Simulation summary

a-HfO2/a-Al2O3 interface with a nearby oxygen vacancy, z = 5.2 Å into a-HfO2 (z = 0 at interface 2), bonding neighbors: 4 Hf by HSE06 (remark: one site in one model; a metastable level; this method missed its lab check) -> vertical transition level relative to the a-HfO2 valence band maximum, q = +1 → 0 4.76 eV, lattice relaxation energy following the vertical +1 → 0 transition 1.00 eV, vertical transition level relative to the a-HfO2 valence band maximum, q = 0 → +1 2.68 eV, lattice relaxation energy following the vertical 0 → +1 transition 1.07 eV, ΔQ (+1/0) 5.7 amu^½ Å
an O vacancy near the interface of amorphous HfO2 on amorphous SiO2, 2.7 Å into the amorphous HfO2 from interface 1, at a site bonded to 3 Hf by HSE06 (remark: one site in one model; not converged with the cell's size; this method missed its lab check; includes rebonding) -> vertical transition level relative to the a-HfO2 valence band maximum, q = +1 → 0 5.29 eV, lattice relaxation energy following the vertical +1 → 0 transition 0.92 eV, vertical transition level relative to the a-HfO2 valence band maximum, q = 0 → +1 3.06 eV, lattice relaxation energy following the vertical 0 → +1 transition 1.31 eV, ΔQ (+1/0) 17.9 amu^½ Å